Computed values

HSE06 gives an interstitial fluorine atom adjacent to a chlorine-for-carbon substitution in 4H-silicon carbide (4H polytype, charge -1, spin 1/2, on the hexagonal site of C, about C1 symmetry, nucleus: Cl with 3 Si at 2.03 to 2.53 Å and 1 F at 2.20 Å, part of the defect, 2.53 Å from the atom with the most spin) (remark: the isotropic part lacks core polarization; in a test radical the isotropic part was over 25% off the all-electron value) an isotropic hyperfine parameter A$_{iso}$ of chlorine-35 of 22.8 MHz and an axial part b of the chlorine-35 hyperfine interaction (where A∥ = a + 2b) of 2.50 MHz. DD-PBE0 on HSE06 geometries gives a chlorine-for-oxygen substitution adjacent to a calcium-for-aluminum substitution in corundum (aluminum oxide) (charge +2, spin 1, about C1 symmetry, nucleus: Cl with 3 Al at 2.14 to 2.25 Å and 1 Ca at 2.50 Å, part of the defect, 6.03 Å from the atom with the most spin) (remark: the isotropic part lacks core polarization) an isotropic hyperfine parameter A$_{iso}$ of chlorine-35 of 0.72 MHz and an axial part b of the chlorine-35 hyperfine interaction (where A∥ = a + 2b) of 0.74 MHz. r2SCAN on HSE06 geometries predicts that a nitrogen-for-oxygen substitution adjacent to a chlorine-for-oxygen substitution in beta-gallium(III) oxide (charge +1, spin 1/2, on the O site with 3 Ga at a mean 1.91 Å and the O site with 3 Ga at a mean 1.87 Å, about C1 symmetry, nucleus: Cl with 3 Ga at 2.28 to 2.41 Å, part of the defect, 3.15 Å from the atom with the most spin) (remark: the isotropic part lacks core polarization; in a test radical the isotropic part was over 25% off the all-electron value) has an isotropic hyperfine parameter A$_{iso}$ of chlorine-35 of -0.16 MHz and an axial part b of the chlorine-35 hyperfine interaction (where A∥ = a + 2b) of 1.40 MHz. DD-PBE0 on HSE06 geometries predicts that a gallium-for-zirconium substitution adjacent to a chlorine-for-oxygen substitution in baddeleyite (zirconium dioxide) (charge -1, spin 1/2, on the O site with 3 Zr at a mean 2.09 Å, about C1 symmetry, nucleus: Cl with 1 Ga at 2.34 Å and 2 Zr at 2.51 to 2.54 Å, part of the defect, 2.51 Å from the atom with the most spin) (remark: this charge is never the stable one; the isotropic part lacks core polarization) has an isotropic hyperfine parameter A$_{iso}$ of chlorine-35 of -1.09 MHz and an axial part b of the chlorine-35 hyperfine interaction (where A∥ = a + 2b) of 0.47 MHz.